With DFT-r2SCAN, we obtain for the (1 1 0) surface plane of cubic PdAl$_2$ (#225) (6.2 Å film) a specific surface energy of 1.43 J m⁻².
Calculations on the (0 1 0) surface plane of orthorhombic FeCo$_5$ (#65) (21.0 Å film) with SevenNet-0 (machine-learned potential) yield a specific surface energy of 2.10 J m⁻².
Calculations on the (1 0 0) surface plane of tetragonal TiTa$_2$NbC$_4$ (#119) (8.8 Å film) with r2SCAN+SOC (remark: doubtful: it includes the strain energy of another functional's geometry) yield a specific surface energy of 1.62 J m⁻².
With r2SCAN+rVV10, we obtain for the (100) surface of ScAlN2 (P4/nmm) (12.3 Å film) a specific surface energy of 2.86 J m⁻².
With PET-OMAD-S (machine-learned potential), we obtain for the (11-20) surface plane of rhombohedral PtAuBi$_2$ (#166) (4.0 Å film) a specific surface energy of 0.65 J m⁻².
Calculations on the (1 0 0) surface plane of tetragonal Sr$_2$Pd$_2$Ag (#127) (11.1 Å film) with WC (remark: doubtful: it includes the strain energy of another functional's geometry) yield a specific surface energy of 0.96 J m⁻².
Calculations on the (1 1 0) surface plane of cubic NaBaHgBi (#216) (5.7 Å film) with DFT-r2SCAN yield a specific surface energy of 0.37 J m⁻².
Calculations on the (1 0 0) surface plane of tetragonal Fe$_7$Co (#139) (4.0 Å film) with DFT-HSE06 (remark: doubtful: it includes the strain energy of another functional's geometry) yield a specific surface energy of 2.26 J m⁻².
Calculations on the (100) surface of La2PdO2 (I4/mmm) (5.9 Å film) with vdW-DF2 (remark: doubtful: it includes the strain energy of another functional's geometry) yield a specific surface energy of 1.04 J m⁻².
Calculations on the (0 1 0) surface plane of orthorhombic Y$_2$PdGe (#38) (7.7 Å film) with DFT-HSE06 (remark: doubtful: it includes the strain energy of another functional's geometry) yield a specific surface energy of 1.40 J m⁻².
Calculations on the (11-20) surface plane of rhombohedral In$_3$Ga$_2$As$_2$Sb$_3$ (#160) (4.4 Å film) with DFT-HSE06 (remark: doubtful: it includes the strain energy of another functional's geometry) yield a specific surface energy of 0.38 J m⁻².
Calculations on the (1 1 0) surface plane of tetragonal Y$_4$ZnAl$_3$ (#123) (5.0 Å film) with r2SCAN+SOC yield a specific surface energy of 1.11 J m⁻².